Calculated properties

According to DFT-r2SCAN, a scandium–lithium defect pair (Sc(Ga)–Li(Ga)) in gallium(III) nitride (GaN) (charge -2, Cs symmetry, local vibrational mode: the 8th highest of 9, in a phonon gap) (remark: its lab check passed, but had no case like this) has a harmonic frequency of 424 cm^-1 and a harmonic frequency with ⁶Li replacing ⁷Li at the defect's Li site of 432 cm^-1.
At the binary-encounter-Bethe (BEB) theory on G0W0 levels//ωB97X-D3(BJ) level, gaseous Sb(vinyl)2 (name: divinylantimony) (remark: not checked against measurements) shows a position of the maximum in the electron ionisation cross-section of 63 eV.
According to r²SCAN+rVV10 on rev-vdW-DF2 geometries, an ordered monolayer of the sulfonic acid C4H10O3S (R-SO3H → RSO3* + ½ H2, R = butyl) on clean tantalum (110) surface (Γ = 3.72 molecules nm⁻², 2/cell) (remark: this kind of calculation missed its lab check; such changes were mostly too negative) has a work function difference (coated minus uncoated) of -3.35 eV.
At the DFT-r2SCAN level, N_O near the a-SiO₂/a-InGaZnO₄ interface (6.5 angstroms inside the InGaZnO₄ (amorphous) from interface 1) (remark: one site in one model; shallow levels aren't counted; includes a wider rearrangement of the stack; a lower state of another sort isn't counted; a more oxidized form may be more stable) shows a q(E_F = E_VBM), a-InGaZnO₄ of 5 e and an equilibrium defect charge in the n-type limit, E_F = E_C of amorphous InGaZnO₄ of -1 e.
At the harmonic transition-state theory on rev-vdW-DF2 level, the reaction CH3CH2I* → CH3CHI* + H* on Rh(111) precovered with 3.0 PF3 per nm² (1.01 nm² cell) (remark: this method missed its lab check on clean surfaces' barriers; the barrier may be too high, as the path starts above the reactants' lowest state; only an estimate, as no saddle converged; may be too fast, as any rise to the separated fragments isn't counted; a reactant or product has no intact minimum; further bonds break past the saddle) shows a log10 k_fwd (s⁻¹) at 200 °C of 5.3, a log10 k_fwd (s⁻¹) at 300 °C of 6.6 and a log10 k_fwd (s⁻¹) at 400 °C of 7.5.
According to RPBE, a 3-atom Ag cluster on W(110), with half a layer of O in threefold hollows (2×1) (lowest form found, unreacted with the surface) (remark: the same calculation in r2SCAN+rVV10 missed its lab check) has an energy gain per atom on clustering of isolated adatoms (positive if clustering is favourable) of 0.09 eV, an energy required to detach a single atom from the cluster onto the bare surface as an isolated adatom of 0.13 eV, a ΔE per atom relative to bulk metal of 0.31 eV and a cohesive energy per atom of the adsorbed cluster, including its bonding to the surface, vs. free atoms (positive = bound) of 1.71 eV.
According to DFT-PBEsol, interphase-boundary diffusion of B along coincidence-matched Rh(111)/N-terminated WC-prototype TaN(0001) (periodic interface cell with 16:13 surface cells, 13.9° between the lattices, TaN strain 1.5% × 1.5%) (remark: the same calculation in r2SCAN missed its lab check; an idealized interface) has an energy of substitutional B relative to the lowest-energy B configuration there of 0.16 eV and a ΔE(B_i) relative to the most stable B state there of 0.00 eV.
According to DFT-HSE06, interstitial oxygen near the interface of a HfO₂/SiO₂ stack on Si₀.₅Ge₀.₅(001) strained to the Si lattice (6.7 Å into the Si0.5Ge0.5 from interface 1, the upper (001) face of Si0.5Ge0.5 against SiO2, bonded to 2 Si at charge 0, Fermi level at the VBM of Si0.5Ge0.5, against O2 molecules) (remark: one site in one model; not converged with the cell's size; not checked against measurements) has an E_form(q = 0) of -2.89 eV.
According to DD-PBE0 on HSE06 geometries, a hafnium–calcium defect pair (Hf(Al)–Ca(Al)) in aluminium nitride (AlN) (defect charge +1, electron spin 1/2, point symmetry ~C1) has a total spin population on the Al atoms of 0.00 electrons, a total spin population on the Ca atoms of 0.05 electrons, a total spin population on the Hf atoms of 0.00 electrons and a total spin population on the N atoms of 0.96 electrons.
At the rev-vdW-DF2 level, subsurface interstitial N under the ferromagnetic Ni(111) surface (the most weakly bound atom of an adsorbed layer of 4.2 N atoms/nm² (2 per cell), with the others left on the surface, most stable site up to 2.15 Å deep) shows a largest atomic displacement in the host lattice caused by all the cell's nitrogen atoms together of 0.27 angstrom and a lattice distortion energy of the host per cell, induced by all N atoms together of 0.62 eV.
According to PW6B95-D3(BJ)//ωB97X-D3(BJ), the reactant complex of the gas-phase ligand exchange Cu(acac)2 + AlI3 → Cu(acac)I + Al(acac)I2 (doublet; acac: acetylacetonate) (remark: not checked against measurements) has a relative enthalpy ΔH at 298 K (isolated reactants taken as zero) of -156.0 kJ/mol.
At the DFT-HSE06 level, a titanium–silicon defect pair (Ti(Si)–Si(N)) in beta-trisilicon tetranitride (charge +3, spin 1, on the N site with 3 Si at a mean 1.74 Å, about Cs symmetry, nucleus: Si with 3 N at 1.70 to 1.75 Å, 2.71 Å from the atom with the most spin, mean of 2 alike) (remark: the isotropic part lacks core polarization) shows a smallest-magnitude principal value of the ²⁹Si hyperfine tensor of -6.31 MHz, a middle principal silicon-29 HFC value by magnitude of -6.99 MHz and a largest-magnitude principal value of the ²⁹Si hyperfine tensor of -14.0 MHz.
According to RPBE + harmonic transition-state theory on rescaled r²SCAN geometries and vibrations, argon hopping between interstitial positions in cobalt disilicide (CoSi₂) [Fm3̄m] (resting configuration: Ar substitutes for Co and expels it, in Ar gas at 1 bar, ideal dilute solution without compound formation) (remark: not checked against measurements; the small cell strains the saddle, raising its energy; one saddle of the network is mostly a move of host atoms, with an assumed prefactor; an unconverged hop may be higher; a lower path may have been missed) has a log10 permeability in atoms/(m·s) at 100 °C of -122.5, a log10 permeability in atoms/(m·s) at 400 °C of -60.8 and a log10 permeability in atoms/(m·s) at 800 °C of -32.1.
According to PBEsol on HSE06 geometries, a hydrogen–vacancy defect pair (Hᵢ–Vac(Ge)) in alpha-quartz germanium oxide (charge 0, spin 1/2, about C1 symmetry, nucleus: O with 1 Ge at 1.78 Å, with the most spin) has an isotropic ¹⁷O HFCC of -17.3 MHz, an A_dip(¹⁷O) (A∥ = A_iso + 2A_dip) of -114 MHz, an e²qQ/h for ¹⁷O of -11.4 MHz and a net spin within the atom's Voronoi cell of 0.801 electrons.
According to ωB97X-D3(BJ), the gas-phase TS for protolytic formation of Nb(HCOO)(CH₃)₂Cl₂ from Nb(CH₃)₃Cl₂ and HCOOH with release of CH₄ (on the S = 0 spin surface) has an imaginary frequency magnitude of 879 cm^-1 and a Σq_Hirshfeld (atoms of reactant 1) of -0.02 e.
At the r²SCAN+rVV10//rev-vdW-DF2 level, the surface reaction Al(C₂H₅)₂Cl* → Al(C₂H₅)₂* + Cl* over θ-CuAl₂(101) (Al/Cu termination) (remark: this method puts whole depositions too far uphill) shows a surface reaction energy ΔE, each adsorbate in its own cell of 0.14 eV.
At the DFT-r2SCAN level, scandium on the yttrium site (Sc(Y)) in bixbyite yttrium(III) oxide (Y site, CN = 6 (O), d_avg = 2.28 Å, M = 0 μB (q = 0), 1 μB (q = -1)) (remark: from an extrapolated curve; such barriers missed their lab check, and real ones can be far lower) shows a classical electron-capture energy barrier from the crossing of the configuration-coordinate curves, initial charge 0 of 0.28 eV and a Marcus barrier for electron capture in charge state 0 of 0.29 eV.
According to LAK on r²SCAN geometries, InSb (F-43m) with Cd on 1.56% of the In sites (2.3×10²⁰ cm⁻³) (periodic array of neutral dopants, at the undoped r2SCAN+rVV10 lattice, no spin-orbit coupling) (remark: the same calculation in HSE06 missed its lab check) has an absorption-edge blueshift of the pristine host in the rigid-band approximation (RBA) at equivalent hole doping of 0.270 eV, an optical effective mass of the undoped host at the same hole concentration in the rigid-band approximation of 0.371 m0 and an unscreened plasmon energy of the undoped host at matched hole density in the rigid-band approximation (RBA) of 0.916 eV.
According to r²SCAN+rVV10, the reaction Sn-O + NH3 → Sn-NH2 + H-O of one molecule with one Sn-O bond in glassy SnO₂ (molecular precursor state for attack at Sn bonded to 6 O, leaving O bonded to 3 Sn at 132° and 138° to the target bond, a single 2.01 Å bond selected for low TS energy) (remark: a learned potential made the glass; other bonds change too) has a d(Sn–O) between the attacked and leaving atoms of 1.98 angstrom, a r(Sn_attacked–N_molecule) of 3.49 angstrom, a N(molecule)–H(transferred) distance of 1.02 angstrom and an O···H distance (leaving atom to transferred atom) of 2.73 angstrom.
At the rev-vdW-DF2 level, solid C9H18N3O6Sb (SMILES CN(C)C(=O)[O][Sb]([O]C(=O)N(C)C)[O]C(=O)N(C)C) (4 formula units per primitive cell of the P21/c molecular crystal) (remark: this method missed its lab check on differences between like compounds) shows a zero-point energy contribution to the sublimation enthalpy of -6.6 kJ/mol.
According to rev-vdW-DF2, the band of the symmetric Mo-C stretch of C bonded to three Mo and O (one mode per cell) at the reacting site after the step W(CO)6 → W(CO)5* + CO* on bare Mo(110) (1.1 nm² cell) (remark: the product may have lower forms) has a ⟨d⟩ of the stretching bonds of 2.109 angstrom.
According to RPBE on r²SCAN+rVV10 geometries, a T-phase (P4mm) BaTiO₃ (001) layer between two grounded Pt (001) contacts (N = 17 cation planes, BaO-terminated, fcc Pt with the film's in-plane lattice constant, sharp-interface single-domain model, Ca on all terminal cation sites of the top interface, P oriented from the top interface toward the bottom) (remark: not checked against measurements) has an n-type Schottky barrier shift at the top interface with respect to the stoichiometric case of 0.30 eV.
According to DFT-r2SCAN, Cl on O's site in amorphous InGaZnO4 (cooled at 270 K/ps) (mean over sites) (remark: a learned potential made the glass; not checked against measurements) has a Fermi level, counted upwards from the conduction band minimum, at which the ion takes two electrons and parts into a neutral O vacancy and a distant ion (charge +1) of 0.62 eV.
According to ωB97X-D3(BJ), the gas-phase abstraction reaction (EtCp)Rh(CO)2 + CH₃ → Rh(cyclo[C(CH₂CH₂)CHCHCHCH])(CO)₂ + CH₄ has an activation entropy at 298 K and 1 bar relative to the separated reactants on the doublet surface of -143.6 J/(mol K) and a ZPE(TS) − ΣZPE(isolated reactants) for the doublet path of -3.2 kJ/mol.
According to LAK on r²SCAN geometries, a Zn atom (bonded to 4 O; 3.75 Å from the defect) at an O vacancy with one H 4.2 Å away (charge -1; as H on metal; the missing O was bonded to 1 Ga and 3 Zn; the metals nearest to the vacant site are Zn at 1.4 Å, Zn at 1.4 Å, Zn at 1.6 Å, Zn at 3.4 Å and Zn at 3.4 Å) in a-InGaZnO (In:Ga:Zn = 1:3:6) (remark: such values missed their lab check; a learned potential made the glass; metals trap two of the electrons, and in HSE06 such forms are almost never as stable as charge +1) has a ⁶⁷Zn C_Q of 21.9 MHz.
At the binary-encounter-Bethe (BEB) theory on G0W0 levels//ωB97X-D3(BJ) level, gaseous NbH2 (name: niobium dihydride) (remark: not checked against measurements) shows a total electron-impact ionization cross section Q_ion(8 eV) of 0.0341 Å², a total electron-impact ionization cross section Q_ion(10 eV) of 0.675 Å², a total electron-impact ionization cross section Q_ion(12 eV) of 1.73 Å², a total electron-impact ionization cross section Q_ion(15 eV) of 3.30 Å², a total electron-impact ionization cross section Q_ion(20 eV) of 5.14 Å² and a total electron-impact ionization cross section Q_ion(30 eV) of 6.94 Å².
According to r²SCAN+rVV10, the band of the O-H stretch of hydrogen-bonded OH bonded to two Hf (the lower in wavenumber of 2 such; one mode per cell) at the reacting site after the step O-H* + MoOCl4 → O-MoOCl3* + HCl on hydroxylated monoclinic HfO2(-111), with 2.3 terminal OH and 2.3 bridging OH per nm² (1.3 nm² cell) (remark: other bonds also changed, which the equation doesn't show; the product may have lower forms) has a ⟨d⟩ of the stretching bonds of 0.980 angstrom, a Cartesian spring constant between the bonded atoms along the internuclear axis of 39.5 eV/Å² and a H···O H-bond distance of 1.68 angstrom.
At the HSE06 on r²SCAN geometries level, Ge interstitial at the 90° Shockley partial dislocation in germanium (Ge) [Fd3̄m] (Burgers vector 1/6⟨112⟩, line along ⟨110⟩, glide plane (111), core structure: glide set, with the single-period reconstruction, one defect per 16.1 Å of line) (remark: the same calculation in r2SCAN missed its lab check in Si; may include the metastable core's own relaxation; an electronic state is unsure) shows a defect–dislocation binding energy for q = 0, positive for attraction of 2.26 eV.
At the rev-vdW-DF2 level, CH₃CH₂OH on the methylcyclopentadienyl-modified Ru(0001) slab (initial MeCp surface density 1.9 per nm²) (lateral cell area: 1.59 nm²) shows a shortest O–Ru bond length between adsorbate and surface of 2.37 angstrom, a maximum C–H bond distance in the adsorbate of 1.11 angstrom, a d_C–C of the adsorbed species of 1.51 angstrom, a r(C–O) within the adsorbate of 1.45 angstrom and a r(O–H) within the adsorbate of 0.99 angstrom.
At the PBEsol on rescaled r²SCAN geometries level, O bound to the Ta vacancy in tantalum disilicide (TaSi₂) [P6₂22] (O adjacent to 3 Si, relative to the defect-free crystal and gas-phase O₂, pure Ta as reservoir for the removed Ta) (remark: not checked against measurements) shows a solution energy without ZPE correction of 1.40 eV and an energy of dissolution (r2SCAN ZPVE included) of 1.43 eV.
At the DFT-r2SCAN level, antipolar orthorhombic (Pbca) HfO₂ co-doped with 6.25 cat.% Mg and 12.5 cat.% Ta (σ = 0, single SQS configuration, Hf₂₆Ta₄Mg₂O₆₄) (remark: not checked against measurements) shows an energy relative to the polar orthorhombic Pca2_1 phase of -8.6 meV per formula unit.
At the DFT-HSE06 level, iron on the beryllium site (Fe(Be)) in wurtzite beryllia [P6₃mc] shows a closest iron–oxygen distance, charge state +2 of 1.80 angstrom, a magnitude of the Fe displacement from its lattice site for defect charge +2 of 0.27 angstrom, a closest iron–oxygen distance, charge state +1 of 1.83 angstrom, a magnitude of the Fe displacement from its lattice site for defect charge +1 of 0.05 angstrom, a closest iron–oxygen distance, charge state 0 of 1.89 angstrom and a magnitude of the Fe displacement from its lattice site for defect charge 0 of 0.04 angstrom.